According to HSE, polar o-HfO2 co-doped on the cation sublattice with Sr (6.25%) and Nb (12.5%) (zero stress, single Hf26Nb4Sr2O64 SQS, single domain, axis 1 ∥ long axis, axis 3 ∥ P (fluorite reference)) (remark: not checked against measurements) has a piezoelectric constant d33 of -0.9 pm/V, a piezoelectric constant d31 of -10.4 pm/V, a piezoelectric constant d32 of -2.3 pm/V, a piezoelectric constant d15 of -5.4 pm/V, a piezoelectric constant d24 of 8.1 pm/V and a piezoelectric constant d33,f of a clamped film (along c) of -3.62 pm/V.
At the GGA-PBEsol level, polar orthorhombic (Pca21) HfO2 with La on 6.25% of the cation sites and V on 6.25% of the cation sites (stress-free, one quasi-random Hf28La2V2O64 cell, single domain, axis 1 the long one and 3 along the polarization as counted from fluorite) (remark: not checked against measurements; uncertain, as one strain is very soft; functionals disagree widely) shows a piezoelectric constant d33 of -2.0 pm/V.
According to GGA-PBEsol, Ge-doped wurtzite Zn0.67Mg0.33O with Ge on 4.17% of cation sites and charge-compensating vacancies on 4.17% of cation sites (zero pressure, one Zn28Mg16Ge2O48 SQS, single-domain state) (remark: the same calculation in r2SCAN+rVV10 missed its lab check) has a piezoelectric constant d33 of 18.7 pm/V, a piezoelectric constant d31 of -7.7 pm/V, a piezoelectric constant d15 of -10.8 pm/V and a piezoelectric constant d33,f of a clamped film (along c) of 10.04 pm/V.
According to GGA-PBEsol, polar orthorhombic (Pca21) ZrO2 with Ce on 12.5% of the cation sites, with the dopants filling adjacent cation planes in turn, normal to the polar phase's a axis (stress-free, Zr28Ce4O64 cell, single domain, axis 1 the long one and 3 along the polarization as counted from fluorite) (remark: not checked against measurements) has a piezoelectric constant d33 of -4.2 pm/V, a piezoelectric constant d31 of -1.5 pm/V, a piezoelectric constant d32 of -3.5 pm/V, a piezoelectric constant d15 of -2.5 pm/V, a piezoelectric constant d24 of 10.0 pm/V and a piezoelectric constant d33,f of a clamped film (along c) of -5.90 pm/V.
At the HSE level, polar orthorhombic (Pca21) Hf0.5Zr0.5O2 with La on 6.25% of the cation sites and Cl on 3.12% of the anion sites (stress-free, one quasi-random Hf15Zr15La2O62Cl2 cell, single domain, axis 1 the long one and 3 along the polarization as counted from fluorite) (remark: not checked against measurements) shows a piezoelectric constant d33 of -2.0 pm/V, a piezoelectric constant d31 of -4.8 pm/V, a piezoelectric constant d32 of -3.3 pm/V, a piezoelectric constant d15 of -4.3 pm/V, a piezoelectric constant d24 of 7.6 pm/V and a piezoelectric constant d33,f of a clamped film (along c) of -4.15 pm/V.